First-principles data

We ran r2SCAN+rVV10 on the Se_i^× defect in ZrSSe (space group P63mc) (24-atom cell) and found that its DOS within ~0.4 eV of EF is 0.300 states/eV per atom.